DFT results

compound & symmetry & system & functional & remark & result \\
\hline
monoclinic ZnIn$_{5}$Te$_{8}$ & No. 5 & Vac$_{\mathrm{In}}^{×}$ defect (site 1 of 4), periodic cell with 28 atoms & HSE & - & near-Fermi-level density of states (DOS, window half-width ≈ 0.4 eV) 0.242 states/eV per atom \\
monoclinic PtSSe & No. 8 & - & HSE06+D3(BJ) & - & cell volume per atom 18.4 Å³/atom \\
monoclinic Co$_{5}$Ni$_{2}$ (001) surface & No. 12 & 5.4 Å thick & GGA-PBEsol & - & magnetic moment 1.49 μB/atom \\
monoclinic TaWMo$_{2}$N$_{4}$ & No. 5 & Vac$_{\mathrm{Mo}}^{×}$ defect (site 2 of 2), 24-atom supercell, referenced to the pure elements & mBEEF & doubtful: it includes the strain energy of another functional's geometry & formation energy -1.67 eV \\
cubic Ba$_{6}$ScPbO$_{2}$ & No. 225 & - & vdW-DF & doubtful: the average over energy may be far from the value at the Fermi level itself, and can even change the other way & near-Fermi-level density of states (DOS, window half-width ≈ 0.4 eV) 1.121 states/eV per atom \\
hexagonal Y$_{2}$AuCuSi$_{2}$ & No. 187 & Zn$_{\mathrm{Cu}}$ defect, 1 of 4 replaced & GGA-PBEsol & - & near-Fermi-level density of states (DOS, window half-width ≈ 0.4 eV) 0.493 states/eV per atom \\
Sc2ZrPd & P4/mmm & - & HSE & - & near-Fermi-level density of states (DOS, window half-width ≈ 0.2 eV) 0.884 states/eV per atom; mean Fermi velocity ⟨v$_{F}$⟩ 3.455 10⁵ m/s \\
monoclinic Ru$_{8}$PbB$_{9}$ & No. 9 & middle pair & MACE-MPA-0 (machine-learned potential) & doubtful: the cell, or its vacuum, may be too small for this result & defect pairing energy (negative when pairing is favourable) 0.684 eV \\
tetragonal Ta$_{2}$Ru$_{3}$Co$_{3}$ & No. 99 & Pt$_{\mathrm{Co}}$ defect (next to 4 Co, 4 Ru and 4 Ta), 1 of 12 replaced & MACE-MPA-0 (machine-learned potential) & - & substitutional energy -1.00 eV \\
monoclinic Pt$_{5}$Ni$_{7}$ (001) surface & No. 12 & 11.0 Å thick & r²SCAN & - & near-Fermi-level density of states (DOS, window half-width ≈ 0.2 eV) 0.938 states/eV per atom; spin polarisation in the vicinity of the Fermi level -60.74 %; maximum site-projected spin moment 1.079 Bohr magnetons \\
monoclinic LaPtGe$_{3}$ & No. 10 & Al$_{\mathrm{Ge}}$ defect (site 2 of 3), Al doping level: 8.33% & r²SCAN & - & lattice parameter along the a axis 4.336 angstrom; b-axis length 4.297 angstrom; unit-cell edge length c 11.49 angstrom; mean dopant–neighbour distance over the 5 closest atoms 2.640 angstrom; volume change per atom 0.034 % \\
hexagonal Ti$_{3}$Ta$_{2}$Ge$_{3}$ & No. 193 & - & r²SCAN & - & lattice parameter along the a axis 7.619 angstrom; unit-cell edge length c 5.305 angstrom \\
B-Gd$_{2}$O$_{3}$ & - & Ce$_{\mathrm{Gd}}$ defect (site 2 of 3), 1 of 12 replaced & GGA-PBEsol & doubtful & total spin moment per cell 77.61 Bohr magnetons; maximum site-projected spin moment 6.768 Bohr magnetons \\
trigonal ZrPdAs & No. 157 & As$_{\mathrm{i}}^{×}$ defect, 27-atom supercell, referenced to the pure elements & GGA-PBEsol & - & formation energy 3.40 eV \\
hexagonal ZrAgAl (10-10) surface & No. 189 & 5.9 Å thick & optPBE-vdW & - & near-Fermi-level density of states (DOS, window half-width ≈ 0.2 eV) 1.228 states/eV per atom \\
hexagonal ZrCu$_{2}$Sn (10-10) surface & No. 194 & 7.4 Å thick & HSE12s & doubtful: it includes the strain energy of another functional's geometry & surface energy per unit area 1.73 J m-2 \\